Computed values

C8H8Cl2O4S in #2 by r2SCAN+rVV10 → energy of formation -0.36 eV/atom
HfCuGa in #187 by DFT (r2SCAN) → energy of formation -0.45 eV/atom
La8Bi4AsTe3 in #166 by r2SCAN+rVV10 → energy of formation -1.59 eV/atom
K3Zn2FeF9 in C2/m by r2SCAN+U → energy of formation -2.83 eV/atom
Ba8BiSb3I4 in R-3m by r2SCAN+rVV10 → energy of formation -1.65 eV/atom
Y3Ga8Al3 in Immm by DFT (r2SCAN) → energy of formation -0.47 eV/atom
Ba2AgNpSe5 in #36 by r2SCAN+rVV10 → energy of formation -1.61 eV/atom
Li4PmHo3Te8 in #166 by r2SCAN+rVV10 → energy of formation -1.52 eV/atom
Y3Ag3Ge2Si in P-62m by DFT (r2SCAN) → energy of formation -0.70 eV/atom
Sr3ZrV2O9 in #5 by r2SCAN+U → energy of formation -3.17 eV/atom
K3NdP2S8 in P21/c by r2SCAN+rVV10 → energy of formation -1.26 eV/atom
TiCu3Al in #63 by DFT (r2SCAN) → energy of formation -0.25 eV/atom
LaY2Rh3 in #164 by DFT (r2SCAN) → energy of formation -0.78 eV/atom
Li3AtCl2 in Imm2 by DFT (r2SCAN) → energy of formation -1.74 eV/atom
Fr2AmCl6 in I4/mmm by r2SCAN+rVV10 → energy of formation -2.19 eV/atom
CsSb2F7 in C2/c by DFT (r2SCAN) → energy of formation -2.64 eV/atom